First-principles data

compound & symmetry & method & Im ε_inter at ħω = 0.5 eV & Im ε_inter at ħω = 0.75 eV & Im ε_inter at ħω = 1 eV & Im ε_inter at ħω = 1.25 eV & Im ε_inter at ħω = 1.5 eV & Im ε_inter at ħω = 2 eV \\
\hline
CaCu2LaPd2 & P-3m1, #164 & r²SCAN & 31 & 26 & 26 & 25 & 15 & 14 \\